First-principles data

1. Zr₂HfN (space group Immm): PET-MAD-S 1.6 (machine-learned potential) atomic volume 18.2 A^3/atom
2. ordered CdS₀.₂Te₀.₈ (space group R3m): HSE06 hybrid DFT atomic volume 33.2 A^3/atom